{"formula": "β-Y₂NCl₃", "case": "at 300 K", "xc": "r²SCAN", "cubic anharmonic force as a percentage of the harmonic force at classical thermal displacements": 16, "four-phonon scattering as a percentage of all scattering of heat-carrying phonons": 6, "tunnelling contribution as a percentage of thermal conductivity": 4}
{"formula": "monoclinic Cu₂Al₂SeS₃", "sg": "C2", "case": "at 600 K", "xc": "r²SCAN", "cubic anharmonic force as a percentage of the harmonic force at classical thermal displacements": 27, "four-phonon scattering as a percentage of all scattering of heat-carrying phonons": 22, "tunnelling contribution as a percentage of thermal conductivity": 7}
{"formula": "orthorhombic CaYRh₂Zn", "sg": "Imm2", "case": "at 300 K", "xc": "r²SCAN", "cubic anharmonic force as a percentage of the harmonic force at classical thermal displacements": 21, "four-phonon scattering as a percentage of all scattering of heat-carrying phonons": 7, "tunnelling contribution as a percentage of thermal conductivity": 3}
{"formula": "cubic Tm₂O₃", "sg": "Ia-3", "case": "at 600 K", "xc": "r²SCAN", "cubic anharmonic force as a percentage of the harmonic force at classical thermal displacements": 20, "four-phonon scattering as a percentage of all scattering of heat-carrying phonons": 5, "tunnelling contribution as a percentage of thermal conductivity": 13}
{"formula": "monoclinic SrFe₃O(PO₄)₃", "sg": "P2₁/m", "case": "at 300 K", "xc": "r2SCAN+U", "cubic anharmonic force as a percentage of the harmonic force at classical thermal displacements": 14, "four-phonon scattering as a percentage of all scattering of heat-carrying phonons": 17, "tunnelling contribution as a percentage of thermal conductivity": 20}
{"formula": "trigonal Ga₄V₂O₉", "sg": "P-3c1", "case": "at 600 K", "xc": "r2SCAN+U", "cubic anharmonic force as a percentage of the harmonic force at classical thermal displacements": 21, "four-phonon scattering as a percentage of all scattering of heat-carrying phonons": 9, "tunnelling contribution as a percentage of thermal conductivity": 37}
{"formula": "orthorhombic Ti₅Si₄", "sg": "Pnma", "case": "at 600 K", "xc": "r²SCAN", "cubic anharmonic force as a percentage of the harmonic force at classical thermal displacements": 18, "four-phonon scattering as a percentage of all scattering of heat-carrying phonons": 5, "tunnelling contribution as a percentage of thermal conductivity": 10}
{"formula": "BaMnAsF", "sg": "P4/nmm", "case": "at 300 K", "xc": "r²SCAN", "cubic anharmonic force as a percentage of the harmonic force at classical thermal displacements": 21, "four-phonon scattering as a percentage of all scattering of heat-carrying phonons": 7, "tunnelling contribution as a percentage of thermal conductivity": 1}
{"formula": "gamma-P₃N₅", "case": "at 300 K", "xc": "r²SCAN", "cubic anharmonic force as a percentage of the harmonic force at classical thermal displacements": 9, "four-phonon scattering as a percentage of all scattering of heat-carrying phonons": 2, "tunnelling contribution as a percentage of thermal conductivity": 0.00}
{"formula": "MgZn3O4", "sg": "Pmn21", "case": "at 600 K", "xc": "r²SCAN", "cubic anharmonic force as a percentage of the harmonic force at classical thermal displacements": 29, "four-phonon scattering as a percentage of all scattering of heat-carrying phonons": 16, "tunnelling contribution as a percentage of thermal conductivity": 4}
{"formula": "monoclinic Gd₂OS₂", "sg": "P2₁/c", "case": "at 600 K", "xc": "r²SCAN", "cubic anharmonic force as a percentage of the harmonic force at classical thermal displacements": 22, "four-phonon scattering as a percentage of all scattering of heat-carrying phonons": 8, "tunnelling contribution as a percentage of thermal conductivity": 17}
{"formula": "3C-SiC", "sg": "F-43m", "case": "at 600 K", "xc": "r²SCAN", "cubic anharmonic force as a percentage of the harmonic force at classical thermal displacements": 14, "four-phonon scattering as a percentage of all scattering of heat-carrying phonons": 4, "tunnelling contribution as a percentage of thermal conductivity": 1}
{"formula": "orthorhombic Sc₂Te", "sg": "Pnma", "case": "at 300 K", "xc": "r²SCAN", "cubic anharmonic force as a percentage of the harmonic force at classical thermal displacements": 18, "four-phonon scattering as a percentage of all scattering of heat-carrying phonons": 5, "tunnelling contribution as a percentage of thermal conductivity": 10}
{"formula": "orthorhombic Y₂RhSbO₇", "sg": "Imma", "case": "at 300 K", "xc": "r²SCAN", "cubic anharmonic force as a percentage of the harmonic force at classical thermal displacements": 14, "four-phonon scattering as a percentage of all scattering of heat-carrying phonons": 8, "tunnelling contribution as a percentage of thermal conductivity": 7}
{"formula": "TiVO4", "sg": "Cm", "case": "at 300 K", "xc": "r2SCAN+U", "cubic anharmonic force as a percentage of the harmonic force at classical thermal displacements": 14, "four-phonon scattering as a percentage of all scattering of heat-carrying phonons": 6, "tunnelling contribution as a percentage of thermal conductivity": 3}
{"formula": "hexagonal Na₆BeS₄", "sg": "P6₃mc", "case": "at 300 K", "xc": "r²SCAN", "cubic anharmonic force as a percentage of the harmonic force at classical thermal displacements": 25, "four-phonon scattering as a percentage of all scattering of heat-carrying phonons": 9, "tunnelling contribution as a percentage of thermal conductivity": 18}